Computed values

Within GGA-PBE, scandium indium nitride (Sc4InN5) (R-3m, No. 166) ((0001)-plane biaxial strain: +0.8%) is found to have an energy relative to the unstrained cell of 1.970 meV/atom and a mean in-plane stress, positive in tension of 3.498 GPa. Within SevenNet-0 (machine-learned potential), hafnium niobium titanium oxide (HfNbTi2O8) (Pmmm, No. 47) ((001)-plane biaxial strain: -1%) is found to have an energy relative to the unstrained cell of 3.364 meV/atom and a mean in-plane stress, positive in tension of -4.735 GPa. Within MACE-MPA-0 (machine-learned potential), ZrTi2N2O (I4mm) (+1.5% biaxial strain in the (100) plane) is found to have an energy relative to the unstrained cell of 5.178 meV/atom and a mean in-plane stress, positive in tension of 5.133 GPa. Within GGA-PBE, a sheet of SnSb2S2Te2 (+2% biaxial strain in its plane) is found to have an energy relative to the unstrained cell of 5.034 meV/atom, a mean in-plane stress, positive in tension of 1.895 N/m and a hole mass (harmonic mean over directions) of 0.300 m_e. barium strontium titanium oxide (Ba2SrTi3O9) (Cmmm, No. 65) (ε_[100] = +1.2%, uniaxial) was studied in SevenNet-l3i5 (machine-learned potential), where its energy relative to the unstrained cell equals 1.432 meV/atom and its uniaxial stress, positive in tension equals 2.966 GPa. cobalt platinum nickel silicide (Co2PtNiSi4) (Pm, No. 6) ((001)-plane biaxial strain: -0.5%) was studied in PET-OMat-S (machine-learned potential), where its energy relative to the unstrained cell equals 0.571 meV/atom and its mean in-plane stress, positive in tension equals -1.444 GPa. silver tantalum oxide (AgTaO3) (R-3c, No. 167) (ε_[1-100] = +4.5%, uniaxial) was studied in SevenNet-0 (machine-learned potential), where its energy relative to the unstrained cell equals 5.943 meV/atom and its uniaxial stress, positive in tension equals 5.101 GPa. AlBN2 (P-4m2, No. 115) (under biaxial strain of +2% in the (100) plane, other dimensions fixed) was studied in PET-OMAD-S+D3(BJ) (machine-learned potential), where its energy relative to the unstrained cell equals 13.66 meV/atom and its mean in-plane stress, positive in tension equals 13.09 GPa. HfNF (F-43m) (-2.4% uniaxial strain along [111]) was studied in LDA, where its energy relative to the unstrained cell equals 3.570 meV/atom and its uniaxial stress, positive in tension equals -4.319 GPa. zinc blende CdTe (ε_[111] = -3%, uniaxial) was studied in Stillinger-Weber (force field), where its energy relative to the unstrained cell equals 4.285 meV/atom and its uniaxial stress, positive in tension equals -1.313 GPa. 15R-ZnS (R3m) (-2% biaxial strain in the (0001) plane) was studied in PET-OMAD-S (machine-learned potential), where its energy relative to the unstrained cell equals 7.832 meV/atom and its mean in-plane stress, positive in tension equals -3.311 GPa. Within GFN1-xTB (tight binding), Al2AsP (P-4m2) (+3% uniaxial strain along [001]) is found to have an energy relative to the unstrained cell of 3.692 meV/atom and a uniaxial stress, positive in tension of 1.922 GPa. h-BN (P63/mmc) (+3% uniaxial strain along [1-100]) was studied in LDA, where its energy relative to the unstrained cell equals 20.38 meV/atom and its uniaxial stress, positive in tension equals 24.43 GPa. Within MACE-MPA-0 (machine-learned potential), β-Si3N4 ((0001)-plane biaxial strain: -2.4%) is found to have an energy relative to the unstrained cell of 20.60 meV/atom and a mean in-plane stress, positive in tension of -13.17 GPa. Sc2GaAlO6 (Cm) (+0.75% uniaxial strain along [100]) was studied in GGA-PBEsol, where its energy relative to the unstrained cell equals 0.196 meV/atom and its uniaxial stress, positive in tension equals 0.986 GPa. hafnium cobalt germanide (Hf4Co7Ge6) (Im-3m, No. 229) ((110)-plane biaxial strain: -2.4%) was studied in GGA-PBEsol, where its energy relative to the unstrained cell equals 20.63 meV/atom and its mean in-plane stress, positive in tension equals -10.44 GPa. Within GGA-PBE, GaAl3P2As2 (Pm, No. 6) ((001)-plane biaxial strain: +2%) is found to have an energy relative to the unstrained cell of 8.329 meV/atom and a mean in-plane stress, positive in tension of 2.988 GPa. Within PET-MAD-S 1.6 (machine-learned potential), β-CuSe (ε_[001] = +2.25%, uniaxial) is found to have an energy relative to the unstrained cell of 3.008 meV/atom and a uniaxial stress, positive in tension of 2.117 GPa. Within PET-MAD-S 1.6 (machine-learned potential), Sr2TiNbO6 (P4/mmm) (-1.2% uniaxial strain along [001]) is found to have an energy relative to the unstrained cell of 1.779 meV/atom and a uniaxial stress, positive in tension of -3.827 GPa. tin tungsten oxide (SnWO5) (Pmma, No. 51) ((001)-plane biaxial strain: -2.4%) was studied in rev-vdW-DF2 (remark: doubtful), where its energy relative to the unstrained cell equals 10.91 meV/atom. CsO3Cl (R3m, No. 160) (under biaxial strain of +1.5% in the (11-20) plane, other dimensions fixed) was studied in PBE+D3(BJ), where its energy relative to the unstrained cell equals 1.009 meV/atom and its mean in-plane stress, positive in tension equals 0.501 GPa. Within MACE-MPA-0+D3(BJ) (machine-learned potential), 2H-SnS2 (P-3m1, No. 164) ((0001)-plane biaxial strain: +1%) is found to have an energy relative to the unstrained cell of 2.436 meV/atom and a mean in-plane stress, positive in tension of 1.722 GPa. alpha-AlF3 (R-3c, No. 167) ((0001)-plane biaxial strain: +2%) was studied in GGA-PBEsol, where its energy relative to the unstrained cell equals 1.460 meV/atom. open-framework Si (Si24) (Cmcm, No. 63) ((100)-plane biaxial strain: -3%) was studied in spline MEAM (force field), where its energy relative to the unstrained cell equals 29.34 meV/atom and its mean in-plane stress, positive in tension equals -7.609 GPa.